| formula | space group | system | functional | remark | result |
|---|---|---|---|---|---|
| Mo(110), with half a layer of O in threefold hollows (2×1) | - | surface O atom (bonded to 3 Mo, and to Hf of the adsorbate; 0.2 Å above the adsorbate-free surface's top heavy atom; one of 2 alike) beside intact adsorbed HfCp(NMe2)3, coverage 0.89 per nm² | r²SCAN+rVV10 | at best metastable, as a reacted form is lower | shortest O-Mo bond distance 2.11 angstrom; d_max(O–Mo) 2.17 angstrom; oxygen–hafnium bond distance to the adsorbate 2.43 angstrom |
| Al–Sc co-doped polar o-phase ZrO2 (Pca2_1) with Al on 6.25% and Sc on 6.25% of cation sites, compensated by vacancies on 3.12% of O sites | - | zero external stress, random alloy modelled by one Zr28Al2Sc2O62 SQS | PBEsol | a more distorted form of the stress-free polar phase is lower; linear only in small fields | mean strain-clamped static permittivity, electronic plus ionic 31.0; static k value along the long a-axis at fixed strain 21.7; static dielectric tensor component ε_22 at constant strain 28.9; static relative permittivity ε_r along the polar c-axis at constant strain 42.3 |
| 3C-silicon carbide | #216 | barium atom occupying a silicon lattice site (Ba(Si)) | r²SCAN | - | Q_Bader(Ba), q = +2 1.31 e; Q_Bader(Ba), q = +1 1.25 e; Q_Bader(Ba), q = 0 1.21 e; Q_Bader(Ba), q = -1 1.17 e |
| Ca/Ti co-substituted wurtzite AlN with cation-site fractions of 8.33% Ca and 8.33% Ti | - | (0001) film, 0% biaxial strain, one Al40Ca4Ti4N48 SQS | r²SCAN | not checked against measurements | clamped static relative permittivity perpendicular to the c axis 9.03; static dielectric tensor component ε_33 at fixed strain 11.37 |
| gas-phase reaction SnCl3(NEtMe) → SnCl3 + NEtMe | - | - | a collision-limit estimate on PBE0-D3(BJ) | not checked against measurements | log10 of an upper bound on the high-pressure rate constant in s⁻¹ at 200 °C -5.5; log10 of an upper bound on the high-pressure rate constant in s⁻¹ at 300 °C -1.1; log10 of an upper bound on the high-pressure rate constant in s⁻¹ at 400 °C 2.0 |
| hydrolysis of the Si–N bond in the SiCN cluster model Si(CH3)(NH2)2-NHSiH3 by H2O in aqueous solution | - | neat H₂O, associative path, 3 added explicit H₂O | ωB97M-V/SMD//B3LYP-D4 | this method missed its lab check; ωB97M-V's Si-N barriers are far below those from measured etch rates | gas-phase electronic energy component of the Gibbs free energy of activation at 25 °C 27.1 kJ mol⁻¹; implicit solvation term in ΔG‡ (25 °C) -4.1 kJ mol⁻¹; zero-point component ΔE_ZPE of the Gibbs activation energy at 25 °C 8.0 kJ mol⁻¹; thermal enthalpy part of the Gibbs energy barrier at 25 °C -1.9 kJ mol⁻¹; entropic barrier −TΔS‡ at 25 °C 47.5 kJ mol⁻¹ |
| W | Im-3m | interstitial B | RPBE + defect scattering theory | spin-orbit coupling would change it | residual resistivity per atomic percent in the dilute limit 6.71 μΩ cm per at.% |
| TiCl4 adsorbed on fluorinated bixbyite In2O3(111) with 10.1 F per nm² | - | coverage 0.56 per nm², reacted: TiFCl4 (with F from the surface, on In and O) | RPBE-D3//r²SCAN+rVV10 | not checked against measurements; one of several forms of this termination; other products may be lower | reactive adsorption energy from the gas (negative if exothermic) -1.23 eV |
| the first transition state in the aqueous cleavage of the Si-C bond of SiF3-CH3 (a cluster model of a low-k organosilicate) by OH⁻ | - | 4 further explicit waters, etchant at 1 mol/L, associative path; at this point: Si-O forms and H transfer | ωB97M-V/SMD//B3LYP-D4 | - | Si-C Wiberg bond order (bond to the leaving group) 0.85; IAO partial charge of the central Si 2.02 e; IAO charge on the leaving C -0.96 e; Wiberg index of the developing Si···O bond 0.04 |
| gas-phase reaction Si(iPr)Cl3 → SiHCl3 + propene | - | - | ωB97M-V//PBE0-D3(BJ) | not checked against measurements | single-step enthalpy barrier at 298 K 342.3 kJ mol⁻¹; one-step activation free energy at 298 K and 1 bar 343 kJ mol⁻¹; one-step activation free energy at 500 K and 1 bar 344 kJ mol⁻¹; one-step activation free energy at 700 K and 1 bar 346 kJ mol⁻¹ |
| low-density a-InGaZnO4 model with ρ = 4.75 g·cm⁻³ | - | O atom (bonded to 2 In, 1 Ga and 1 Zn; 3.53 Å from the defect) at an O vacancy (charge 0; the missing O was bonded to 3 In and 1 Ga; nearest metals In at 1.6 Å, In at 2.2 Å, In at 2.5 Å, Ga at 2.6 Å and Zn at 3.4 Å) | r²SCAN | not checked against measurements; a learned potential made the glass; with the core hole its sign may differ | initial-state contribution to the O 1s binding energy shift from the average over O atoms in the defect-free film 0.09 eV; initial-state O 1s core-level binding energy shift relative to the same atom in the defect-free structure -0.09 eV |
| (0 1 -1)/(-5 8 -3) asymmetric tilt boundary of fcc iridium with a 38.2° rotation around the common [111] axis | - | - | r²SCAN | - | excess volume per unit interface area 0.36 angstrom; minimum Ir–Ir separation 2.53 angstrom |
| P21/c ZrO2 with 3.12% of the cations replaced by Be, charge-balanced by O vacancies at 1.56% site concentration | - | in-plane lattice fixed to the polar phase's (001) plane at -2% biaxial strain, most stable orientation of this phase, one Zr31BeO63 special quasirandom structure | r²SCAN+rVV10 | not checked against measurements | minimum pseudocubic lattice parameter 4.976 angstrom; intermediate pseudocubic lattice constant 5.164 angstrom; longest pseudocubic lattice parameter 5.351 angstrom |
| gas-phase ligand exchange SiHCl3 + Al(N(CH3)2)3 → SiHCl2N(CH3)2 + Al(N(CH3)2)2Cl | - | - | PBE0-D3(BJ)//ωB97X-D3(BJ) | not checked against measurements | ΔH of reaction at 298 K -67.2 kJ mol⁻¹ |
| the gas-phase dissociative electron attachment e⁻ + Cu(acac)(SMe2) → Cu(acac)⁻ + Me2S | - | acac: acetylacetonato | PBE0-D3(BJ)//ωB97X-D3(BJ) | not checked against measurements | thermochemical reaction threshold ΔE(0 K) 0.95 eV |
| clean GaN(10-10) surface after uptake of 6.1 F atoms/nm² | - | surface area of 0.99 nm² per cell | r²SCAN+rVV10 | a rebuilt layer, which a real surface needn't reach | modification-induced vacuum level shift, measured against the potential deep inside the slab 1.76 eV |
| splitting of surface-bound HCOOH into surface-bound HCOO and H on the rhodium (111) surface already carrying 1.9 cyclopentadienyl ligands per square nanometer | - | in-plane cell area 1.57 nm² | optB88-vdW//rev-vdW-DF2 | the same calculation in rev-vdW-DF2 missed its lab check on clean surfaces' barriers; an adsorbed state may be short-lived | intrinsic activation energy of the surface step, from the adsorbed reactant 0.22 eV |
| monoclinic HfZrO4 (HZO) | #7 | oxygen monovacancy adjacent to a carbon atom occupying an oxygen lattice site (V(O)–C(O)), polar orthorhombic phase, Hf and Zr in alternate (001) planes, charge -2, on the O site with 2 Hf at 2.13 to 2.25 Å and 2 Zr at 2.13 to 2.26 Å and the O site with 2 Hf at 2.12 to 2.24 Å and 2 Zr at 2.15 to 2.26 Å, atom: C with 2 Zr at 2.09 to 2.10 Å, 2 Hf at 2.12 to 2.19 Å and 2 O at 2.65 to 2.70 Å, part of the defect | r²SCAN | - | ground-state Bader charge of C -1.82 e |
| MgCp2 adsorbed on α-cristobalite SiO2(101) with 4.9 Si-CH3 per nm² | - | intact molecule, surface coverage 0.61 nm^-2 | rev-vdW-DF2//r²SCAN+rVV10 | not checked against measurements | E_ads (negative for stable adsorption) -0.43 eV |
| reaction 1/3 Ru3(CO)12(g) + 4 N2O(g) → Ru(s) + 4 CO2(g) + 4 N2(g) | - | - | ωB97M-V with measured sublimation enthalpies | this method missed its lab check | reaction enthalpy at 298 K -13.88 eV |
| cubic Al3Sc (scandium trialuminide) | #221 | germanium atom occupying a scandium lattice site (Ge(Sc)), Δμ_i ≤ 0 and vacancy E_f ≥ 0 as the only bounds on the rich limits, no limits from other compounds | RPBE on r²SCAN geometries | not checked against measurements | E_sol(Ge), Al-rich, μ_Ge = E_bulk(Ge) 1.21 eV; E_sol(Ge), Sc-rich, μ_Ge = E_bulk(Ge) 2.96 eV |
| cubic Pd (palladium) | #225 | intrinsic stacking fault on (111), 3% out-of-plane tensile strain, with work against the resulting constant stress counted in the energy | RPBE on r²SCAN geometries | not checked against measurements | fault energy per unit area 94.8 mJ/m² |
| hexagonal cadmium selenide | - | ruthenium atom occupying a cadmium lattice site (Ru(Cd)) | r²SCAN+rVV10 with HSE06 band edges | spin-orbit coupling matters here, and is left out; less sure for a partly filled d or f shell | charge-state transition level (1+/2+) referenced to the VBM 0.54 eV; charge-state transition level (1+/2+) under the CBM 1.04 eV; charge-state transition level (0/1+) referenced to the VBM 0.90 eV; charge-state transition level (0/1+) under the CBM 0.69 eV |
| the gas-phase dissociation Ni(CO)3(py) → Ni(CO)2(py) + CO | - | py: pyridine | PBE0-D3(BJ)//ωB97X-D3(BJ) | not checked against measurements | BDE(0 K) 1.10 eV |